Calculated properties

| formula | space group | case | theory | result |
|---|---|---|---|---|
| Li2BeS2 | No. 122 | - | DFT-HSE06 | calculated VBM–CBM gap 4.64 eV |
| InV7O18 | No. 155 | - | r2SCAN+U | calculated VBM–CBM gap 1.28 eV |
| In4Sn2Bi | No. 139 | - | DFT-r2SCAN | √⟨v_F²⟩ 11.10 10⁵ m/s; intraband plasma frequency for a-axis polarisation 7.97 eV; b-axis plasma energy ħω_p 7.97 eV; c-axis plasma frequency 6.29 eV |
| CaPbCu2SnTe4 | No. 22 | - | r2SCAN+rVV10 | V/N 29.2 A^3/atom |
| LaNdAl2O6 | No. 155 | temperature: 300 | Boltzmann equation in r2SCAN | Tr(κ_L)/3 (r2SCAN, T = 300 K) 6.9 W m-1 K-1; worst-direction phonon thermal conductivity k_ph at 300 K (Boltzmann transport, r2SCAN) 6.21 W m-1 K-1; anisotropy factor κ_lat(max)/κ_lat(min) at T = 300 K from the BTE with the r2SCAN meta-GGA 1.35; average phonon broadening relative to mode frequency at 300 K from the BTE with the r2SCAN functional 2.31 %; off-diagonal fraction κ_OD/κ_L at 300 K (BTE, r2SCAN) 10.39 % |
| ullmannite-type IrSbSe(100) surface | No. 198 | - | DFT-r2SCAN | E_surf 1.19 J/m2 |
| HgS2 | No. 205 | - | DFT-r2SCAN | V/N 22.3 A^3/atom |
| SnBi | No. 225 | - | r2SCAN+rVV10 | ρ_calc 8.81 g/cm3; energy above the convex hull of competing phases 68 meV per atom; E_coh per atom 2.94 eV/atom; D(E_F) 0.45 per eV per atom |
| Ca2Sn3O8 | C2/m | - | DFT-r2SCAN | bulk modulus K 125 GPa |
| Li19Cu2Zn3Si8 | No. 81 | wavelength: 633, thickness: 10 | DFT-PBEsol | lowest of the three principal plasma energies 4.57 eV; middle principal plasma frequency normalised by the highest 0.97; spectral width of the transparent region above the lowest plasmon frequency 0.31 eV; 633 nm reflectivity 16 %; plasmonic figure of merit −ε′/ε″ at 633 nm 0.00; CIELAB L* 63 |
| Zn6Mn5Ge3N14 | No. 143 | - | DFT-r2SCAN | mean linear thermal expansion coefficient at 300 K within the full quasi-harmonic approximation (r2SCAN) 5.8 ppm/°C; r²SCAN fraction of the positive part of CTE(300 K) compensated by modes with γ_i < 0 2 % |
| Co4Al2O9 | P-3c1 | - | DFT-r2SCAN | ρ_calc 5.66 g/cm3; energy above the convex hull of competing phases 33 meV per atom; E_coh per atom 5.40 eV/atom |
| PbCu2O2 | No. 15 | temperature: 300 | Boltzmann equation in PET-MAD, on a structure that the potential relaxed and DFT didn't | off-diagonal share of the lattice thermal conductivity at 300 K in an MLIP-based BTE calculation 4.88 %; proportion of heat-carrying phonon scattering due to 4-phonon interactions at 300 K (Peierls-Boltzmann equation, machine-learning force field) 18.6 %; phonon mean free path at 50% cumulative lattice thermal conductivity at 300 K (BTE, machine-learning potential) 19.5 nm; aa component of the lattice thermal conductivity tensor at 300 K (phonon Boltzmann equation, ML interatomic potential) 2.67 W m-1 K-1; lattice thermal conductivity along the b axis at 300 K from the Boltzmann transport equation with a machine-learning potential 2.91 W m-1 K-1; c-axis lattice thermal conductivity at 300 K from the Boltzmann transport equation with a machine-learned potential 3.37 W m-1 K-1 |
| KSnSb | No. 186 | temperature: 300, bands: hse06, carriers: electrons, doping: 19 | r2SCAN's bands fitted to HSE06's (with spin-orbit coupling) | SOC-included HSE06 gap of the input bands 0.64 eV |
| Er4HfAs2Se2S | Immm | - | r2SCAN+rVV10 | formation energy from the elements -1.85 eV/atom |
| orthorhombic Gd2TiO5 | - | - | r2SCAN, with HSE06's ε∞ | static dielectric constant ε_0 15.7 |